{"formula": "C₁₈H₄₂N₄O₄", "sg": "P-1", "xc": "r2SCAN+rVV10", "bulk modulus divided by modulus of rigidity": 2.44, "longitudinal elastic wave velocity (vl) [km s⁻¹]": 4.74, "transverse elastic wave velocity vt [km s⁻¹]": 2.44, "Debye sound velocity vD [km s⁻¹]": 2.73, "ΘD [K]": 417, "minimum lattice thermal conductivity [W/(m·K)]": 1.4}
{"formula": "CaSnTeO₆", "sg": "P-31c", "xc": "DFT (r2SCAN)", "bulk modulus divided by modulus of rigidity": 1.94, "longitudinal elastic wave velocity (vl) [km s⁻¹]": 5.87, "transverse elastic wave velocity vt [km s⁻¹]": 3.25, "Debye sound velocity vD [km s⁻¹]": 3.62, "ΘD [K]": 453, "minimum lattice thermal conductivity [W/(m·K)]": 1.2}
{"formula": "Ba₂SrInO", "sg": "P4/mmm", "xc": "r2SCAN+rVV10", "remark": "metallic, and in good metals electrons carry most of the heat", "bulk modulus divided by modulus of rigidity": 1.74, "longitudinal elastic wave velocity (vl) [km s⁻¹]": 3.60, "transverse elastic wave velocity vt [km s⁻¹]": 2.06, "Debye sound velocity vD [km s⁻¹]": 2.29, "ΘD [K]": 216, "minimum lattice thermal conductivity [W/(m·K)]": 0.43}
{"formula": "C₈H₈Br₂N₂O₃", "sg": "Cc", "xc": "r2SCAN+rVV10", "bulk modulus divided by modulus of rigidity": 2.24, "longitudinal elastic wave velocity (vl) [km s⁻¹]": 3.24, "transverse elastic wave velocity vt [km s⁻¹]": 1.72, "Debye sound velocity vD [km s⁻¹]": 1.92, "ΘD [K]": 258, "minimum lattice thermal conductivity [W/(m·K)]": 0.76}
{"formula": "Cu₂AuSnSe₄", "sg": "I-42m", "xc": "DFT (r2SCAN)", "remark": "metallic, and in good metals electrons carry most of the heat", "bulk modulus divided by modulus of rigidity": 3.70, "longitudinal elastic wave velocity (vl) [km s⁻¹]": 3.68, "transverse elastic wave velocity vt [km s⁻¹]": 1.64, "Debye sound velocity vD [km s⁻¹]": 1.85, "ΘD [K]": 192, "minimum lattice thermal conductivity [W/(m·K)]": 0.47}
{"formula": "Co₂OF₃", "sg": "Imma", "xc": "r2SCAN+U", "bulk modulus divided by modulus of rigidity": 3.22, "longitudinal elastic wave velocity (vl) [km s⁻¹]": 6.18, "transverse elastic wave velocity vt [km s⁻¹]": 2.89, "Debye sound velocity vD [km s⁻¹]": 3.26, "ΘD [K]": 435, "minimum lattice thermal conductivity [W/(m·K)]": 1.3}
{"formula": "Sm₂Ni₂In", "sg": "Cmmm", "xc": "DFT (r2SCAN)", "remark": "metallic, and in good metals electrons carry most of the heat", "bulk modulus divided by modulus of rigidity": 2.29, "longitudinal elastic wave velocity (vl) [km s⁻¹]": 3.87, "transverse elastic wave velocity vt [km s⁻¹]": 2.03, "Debye sound velocity vD [km s⁻¹]": 2.27, "ΘD [K]": 244, "minimum lattice thermal conductivity [W/(m·K)]": 0.58}
{"formula": "Ca₂TaMoO₆", "sg": "C2/m", "xc": "r2SCAN+U", "bulk modulus divided by modulus of rigidity": 2.21, "longitudinal elastic wave velocity (vl) [km s⁻¹]": 6.84, "transverse elastic wave velocity vt [km s⁻¹]": 3.63, "Debye sound velocity vD [km s⁻¹]": 4.06, "ΘD [K]": 522, "minimum lattice thermal conductivity [W/(m·K)]": 1.5}